Calculated properties

Task: estimate the HSE06 ΔSCF result for an O atom (bonded to 1 H at 0.96 Å, 1 Zn at 2.00 Å and 1 In at 2.29 Å; bonded to the added H; 6.0 Å into the amorphous InGaZn4O7 from the interface) at Sn on Zn's site with added H (charge +3; 6.2 Å into the amorphous InGaZn4O7 from the interface) in a stack of bilayer of a-Al2O3 on top of a-InGaZn4O7 (remark: atoms' shifts narrowly missed their lab check; one small model of the interface; includes a wider rearrangement of the stack).
Answer: O 1s chemical shift from the average binding energy in the bulk-like region of the amorphous InGaZn4O7 in the absence of the defect 2.71 eV

Q: What does r2SCAN+rVV10 give for the reaction Si-O + H2 → Si-H + H-O of one molecule with one Si-O bond in amorphous SiO2 of ordinary density, built by bond switching (lowest found in a search over such bonds) (remark: barely checked against measurements; the glass is a bond-switching model; probably about 0.2 eV too low, to judge by coupled cluster on molecules; the attacked bond doesn't fully break)?
A: The transition state energy E_TS (referenced to the free gas and pristine glass) is 1.85 eV.

Task: estimate the r2SCAN+rVV10 result for the band of the C-C stretch of CH3 bonded to C (mixed with the N-C stretch of CH2 bonded to C and N; the lower in wavenumber of 2 such; one mode per cell) at the reacting site after the step O-H* + Hf(NEtMe)4 → O-Hf(NEtMe)3* + HNEtMe on Si(100)-(2×1) surface made up of H–Si–Si–OH dimers with all OH groups on one side of the row (computational cell 1.2 nm² in area) (remark: not checked against measurements; the product may have lower forms).
Answer: infrared intensity I_⊥ (per cell, field perpendicular to the surface plane) 10 km/mol

Task: estimate the harmonic transition-state theory on optB88-vdW//rev-vdW-DF2 result for the reaction Ta(HI)(NH)I4* → Ta(NH)I4* + HI* on N-terminated ε-TaN(10-11) (remark: the same calculation in rev-vdW-DF2 missed its lab check on barriers; further bonds break past the saddle).
Answer: log10(k_f/s⁻¹) at 200 °C 12.2, log10(k_f/s⁻¹) at 300 °C 12.2 and log10(k_f/s⁻¹) at 400 °C 12.2

Task: estimate the ωB97X-D3(BJ) result for the gas-phase abstraction NbH3Cp2 + NH2 → NbH2Cp2 + NH3.
Answer: activation entropy at 298 K and 1 bar relative to the separated reactants on the doublet surface -123.4 J/(mol K) and zero-point energy of the doublet transition state relative to the separated reactants 5.8 kJ mol⁻¹

Task: estimate the r2SCAN+rVV10 result for a single SnS2 sheet on a polar monolayer In2Te3 substrate of the α-In2Se3 structure type (√3×√3 polar layer rotated 30° and strained to the 2×2 SnS2 lattice, with its polarization and tetrahedrally coordinated side toward the overlayer) (remark: not checked against measurements; rough, as the gap is nearly or fully closed; a negative gap means that bands overlap).
Answer: calculated bandgap energy -0.05 eV

Task: estimate the rev-vdW-DF2 result for the SiH2OC(CF3)(CHC(CF3)(O)) adsorbate on Rh(100) (remark: this method missed its lab check; some starts fell apart, so it may be short-lived).
Answer: formation energy with gas-phase H2O, CH4, SiH4, HF and H2 molecules as reference 6.20 eV

Task: estimate the HSE06 ΔSCF on r2SCAN geometries result for the C-As pair (C_As–As_Ga) in zinc-blende GaAs [F-43m, No. 216] (charge -1, atom: Ga with 1 C at 2.05 Å and 3 As at 2.49 to 2.52 Å, 2.0 Å from the defect) (remark: such values missed their lab check, which had only other elements; one k-point can split like atoms by about 0.3 eV).
Answer: ΔE_B(Ga 2p) relative to the perfect crystal -0.32 eV

Q: What does ωB97M-V/SMD//B3LYP-D4 with 12 explicit outer waters give for [NbO(HSO4)(SO4)(H2O)3] in water (pentagonal bipyramidal, singlet, ligand bound by 3 sulfuryl O, protonated at sulfuryl O; ligand, in any protonation state: sulfate)?
A: The Σq_IAO(outer H2O) is 0.41 e.

Task: estimate the HISS result for a Se vacancy near the amorphous Al2O3/monolayer WSe2 interface (1.6 Å from interface 1 on the monolayer WSe2 side, 3-fold W-coordinated site) (remark: one site in one model; one charge is only metastable; includes a wider rearrangement of the stack; the same calculation in HSE06 missed its lab check).
Answer: E_t − E_V (-1/-2, ML WSe2) 1.93 eV

Task: estimate the RPBE//rev-vdW-DF2 result for CH2CCH2 on the mixed hafnium/nitrogen-terminated HfN (100) surface (remark: the same calculation in rev-vdW-DF2 missed its lab check).
Answer: adsorption energy, with more negative values meaning stronger binding -1.26 eV and formation energy (reference species: CH4(g), H2(g)) 3.59 eV

Task: estimate the HSE06-D3(BJ)//r2SCAN+rVV10 with a ωB97M-V cluster correction result for the etch step (*Ge)(*GeH)Ge(OH)2 + H2O(g) + NH3(g) → (*Ge)Ge(OH)3 + *GeH2 + NH3(g) (H2O breaking the Ge-Ge chain bond, with NH3 as the proton's relay; once the site has reacted with 1 H2O) on Ge(110), with one H on each top Ge atom (1.36 nm² cell) (remark: r2SCAN+rVV10 missed its lab check on barriers).
Answer: activation barrier relative to the adsorbed reactants 1.84 eV, transition-state energy minus the sum of the isolated reactant energies 0.93 eV and reverse activation barrier with respect to the adsorbed final state 0.73 eV

Q: What does PBEsol ΔSCF on r2SCAN+rVV10 geometries give for a surface O atom (bonded to 2 Hf; level with the adsorbate-free surface's top heavy atom) beside intact adsorbed SiMe2(NMe2)2 on bare monoclinic HfO2(001) (coverage 0.95 per nm²) (remark: its lab check passed, but had no case like this; the surface is metastable, as it has a lower form; a bond of the surface opens)?
A: The BE(O 1s) relative to E_vac of the surface prior to adsorption (single-line experimental calibration) is 535.13 eV and the ΔE_B(O 1s) relative to the substrate line is -1.06 eV.

Q: What does r2SCAN+rVV10 + transition-state theory with a kT/h prefactor give for a Si dangling bond (backed by three Si, a centre of the Pb family) near the interface of SiO2 on Si0.75Ge0.25(110) strained to Si (0.7 Å into the Si0.75Ge0.25 from interface 2, total charge 0, reaction: Si• + H2O → Si-OH + H) (remark: one path at one site in one model; the bonds that change differ from those named; the released atom ends up bonded, not free; the products have a lower arrangement; not checked against measurements)?
A: The base-10 logarithm of the reverse rate constant (s⁻¹) including zero-point energy at 125 °C is 6.1 and the base-10 logarithm of the reverse rate constant (s⁻¹) including zero-point energy at 400 °C is 9.1.

Q: What does PBEsol on r2SCAN+rVV10 geometries give for perovskite BaTiO3 with 1 Bi for Ba and 1 Li for Ba in 8 formula units (lowest arrangement found, stress-free, space group P4mm, pseudocubic axes a ≤ b ≤ c) (remark: this method missed its lab check)?
A: The ε_∞,aa is 6.11, the high-frequency dielectric constant along b is 6.11 and the high-frequency relative permittivity parallel to the c axis is 5.34.

Q: What does RPBE//r2SCAN+rVV10 give for the etch step *OH + *OH → *O + H2O(g) (H2O forming from OH and a neighbouring OH; once the site has reacted with 2 HBr) on clean monoclinic WO3(001) surface (periodic surface cell, 1.08 nm² in area) (remark: not checked against measurements)?
A: The desorption energy of the gaseous reaction product is 0.03 eV.

Q: What does r2SCAN ΔSCF give for the vacancy-I pair (V_Cd–I_Te) in zinc-blende CdTe (charge -1, atom: I with 3 Cd at 2.98 Å, part of the defect) (remark: such values missed their lab check, which had only other elements)?
A: The I 3d binding energy minus that of iodine substituting for tellurium in charge state +1 is -0.74 eV, the initial-state contribution to the I 3d core-level shift relative to substitutional I on the Te site in charge state +1 is -0.79 eV and the final-state component of the I 3d CLS (vs. I_Te with q = +1) is 0.05 eV.

Q: What does optB88-vdW//rev-vdW-DF2 give for HCOOH(ads) → HCOO(ads) + H(ads) on Ru(0001) with 1.3 nm⁻² of preadsorbed hexafluoroacetylacetonate (1.59 nm² cell, hfac: hexafluoroacetylacetonate) (remark: the same calculation in rev-vdW-DF2 missed its lab check on clean surfaces' barriers; any barrier to entering the layer is left out)?
A: The TS energy vs. gas-phase reactant is -0.64 eV.

Q: What does DFT-LDA give for Hf0.5Zr0.5O2:Eu (Pca2₁, 12.5% cation-site substitution, 3.12% of O sites vacant for charge balance) (cell and ions relaxed to zero stress, single Hf14Zr14Eu4O62 SQS cell) (remark: not checked against measurements)?
A: The K_VRH is 219 GPa and the G_H is 90 GPa.

Task: estimate the LDA on r2SCAN+rVV10 geometries result for a free-standing ZrO2 slab (parent phase: antipolar orthorhombic Pbca, orientation: (211), cation layers: 5) (orientation given for a 10.1 × 5.3 × 5.1 Å bulk cell, each surface carrying 3 adsorbed HF per 91 Å²) (remark: not checked against measurements).
Answer: surface energy γ (mean of both faces, relative to the crystal and free HF at 0 K) 0.25 J m-2, energy with respect to the bulk monoclinic (P21/c) phase and isolated HF at 0 K 98.3 meV per cation, E_rel of the parent crystal (reference: bulk monoclinic P21/c) 26.4 meV per cation and adsorption energy per HF relative to the bare film (negative if favorable) -2.239 eV

Task: estimate the r2SCAN+rVV10 result for orthorhombic antipolar ZrO2 (space group No. 61, Pbca) containing lutetium on 6.25% of its cation sites and charge-balancing oxygen vacancies on 1.56% of its O sites (epitaxially strained to the (111) plane of the polar phase at -2% biaxial strain, in its own lowest-energy orientation, single Zr30Lu2O63 SQS) (remark: not checked against measurements).
Answer: relative energy (polar Pca2_1 film = 0) -12.3 meV per formula unit

Task: estimate the r2SCAN-D4/SMD//B3LYP-D4 with no outer waters result for the aqueous conversion of [TiCl2(OH)2(H2O)2]⁻ (distorted octahedral, doublet) to [TiCl2(OH)2(H2O)]⁻ (trigonal bipyramidal, doublet) (balanced by liquid water) (remark: not checked against measurements).
Answer: ΔG°(25 °C) -1.6 kJ mol⁻¹

Q: What does HSE06 on r2SCAN geometries give for a Ga atom (bonded to 5 O at 1.84 to 2.05 Å) in amorphous In-Ga-O with In:Ga = 1:5 (sample 3, generated by quenching, no defect introduced) (remark: such values missed their lab check; a learned potential made the glass)?
A: The gallium-71 quadrupolar coupling C_Q is -20.2 MHz.

Q: What does r2SCAN ΔSCF on r2SCAN+rVV10 geometries give for a surface Ir atom (bonded to 9 Ir, and to S of the adsorbate; 1.0 Å below the adsorbate-free surface's top heavy atom) beside intact adsorbed SOCl2 on Ir(111)-(2×2) with 0.25 ML of O in fcc sites (surface coverage 0.98 nm⁻²) (remark: at best metastable, as a reacted form is lower)?
A: The Ir 4f7/2 binding energy (referenced to the Fermi level, calibrated to one measured line) is 60.63 eV, the ΔE_B(Ir 4f7/2) relative to the substrate line is -0.18 eV, the initial-state term of ΔE_B(Ir 4f7/2) relative to the substrate line is -0.39 eV and the final-state contribution to the Ir 4f7/2 core-level shift relative to the substrate peak is 0.21 eV.

Task: estimate the B3LYP-D4/C-PCM result for the third transition state in the aqueous cleavage of the Si-N bond of SiF2-NH in the ring SiF2NH(SiH2NH) (a cluster model of silicon nitride) by water (3 further explicit waters, in pure water, associative path; at this point: Si-N breaks).
Answer: r(Si–N_leaving) 2.360 Å and magnitude of the imaginary vibrational frequency 132 cm⁻¹

Q: What does HSE06 on r2SCAN geometries give for an In atom (neighbours O at 2.02, 2.11, 2.19 and 2.22 Å; H at 1.86 Å; nearest metal Zn at 2.85 Å; 1.86 Å from the defect) at an O vacancy holding one H (charge 0; as H on metal; the missing O was bonded to 1 In, 1 Ga and 1 Zn; nearest metals Ga at 2.1 Å, Zn at 2.2 Å, In at 2.2 Å, Zn at 3.3 Å and Zn at 3.5 Å) in non-crystalline In–Ga–Zn oxide with [In]:[Ga]:[Zn] = 1:3:6 (remark: a learned potential made the glass; it may ionize in a larger cell; this form is never the stable one in HSE06)?
A: The s-projected atomic spin population (PAW sphere) is 0.007 electrons, the p-electron spin moment of the atom within its PAW sphere is 0.006 electrons and the n_d↑ − n_d↓ in the atom's PAW sphere is 0.002 electrons.

Q: What does rev-vdW-DF2 give for Al(CH2CHCH2)(CH3) adsorbed on the Al-terminated NiAl(100) surface (remark: some starts fell apart, so it may be short-lived)?
A: The nearest-neighbor distance from adsorbate Al to surface Al is 2.71 Å, the shortest adsorbate-to-substrate C–Al bond distance is 2.02 Å, the longest Al-C bond length in the adsorbate is 2.03 Å and the adsorbate C–C bond length is 1.53 Å.

Task: estimate the ωB97X-D3(BJ) result for gaseous ScEt2(NH2) (name: amidodiethylscandium).
Answer: centre-to-ligand Sc–C distance 2.170 Å, R_Sc–N 1.999 Å, ∠C–Sc–C 122 ° and angle between the Sc–C and Sc–N bonds 119 °

Task: estimate the PBE0-D3(BJ)/SMD//B3LYP-D4 result for the two-HF pathway for Si–O cleavage in the Si(OSiH3)(OH)2-OH model of SiO2 in aqueous solution (associative route in 1 M pre-associated etchant with 3 extra explicit solvent waters) (remark: this method missed its lab check).
Answer: G(TS3, Si-O breaking + H transfer) − G(separated reactants) at 25 °C 36.9 kJ mol⁻¹ and Gibbs free energy of the product complex relative to the separated reactants at 25 °C -4.9 kJ mol⁻¹

Task: estimate the ωB97M-V/SMD//B3LYP-D4 result for hydrolysis by water of the Si-Si bond of SiH3-SiH3 in aqueous solution (cluster model of silicon) (direct pathway with no adduct intermediate, in pure water, 2 extra water molecules treated explicitly) (remark: this method missed its lab check).
Answer: electronic energy change on forming the reactant complex from the isolated reactants -14.6 kJ mol⁻¹, electronic energy of the transition state relative to the separated reactants (Si-O forms, Si-Si breaks and H transfer) 104.2 kJ/mol and electronic energy of the product complex relative to the isolated reactants -90.0 kJ mol⁻¹

Q: What does PBEsol + non-self-consistent spin-orbit coupling on rescaled r2SCAN geometries give for a free-standing 0.8 nm thick (10-10) film of Al3Pt2 [P-3m1, No. 164] (7 atomic layers, Al-terminated on both sides, T = 300 K, transport along [0001]) (remark: not checked against measurements)?
A: The width-normalised ballistic conductance for a chemical potential shift of -0.2 eV is 2.49 G₀/nm, the width-normalised ballistic conductance for a chemical potential shift of -0.1 eV is 2.39 G₀/nm, the width-normalised ballistic conductance for a chemical potential shift of +0.1 eV is 2.40 G₀/nm and the width-normalised ballistic conductance for a chemical potential shift of +0.2 eV is 2.74 G₀/nm.

Q: What does r2SCAN+rVV10 give for polar orthorhombic (Pca21) Hf0.75Zr0.25O2 with La on 12.5% of the cation sites and compensating vacancies on 3.12% of the O sites (stress-free, one quasi-random Hf21Zr7La4O62 cell, uniform polarization reversal with oxygen crossing the cation planes, through Pbcm) (remark: includes an atom's hop to another site)?
A: The transition-state volume per cation is 34.46 Å^3 and the calculated bandgap energy (at the transition state) is 4.01 eV.